{"compound": "A15 V3Au", "space_group": "Pm-3n", "method": "DFT-r2SCAN", "remark": "without LO-TO splitting", "highest Γ-point phonon frequency [cm⁻¹]": 241}